compound; case; functional; density of states within about 0.4 eV of the Fermi level [states/eV per atom]
TiMoSe4; sheet; GFN1-xTB (tight binding); 0.813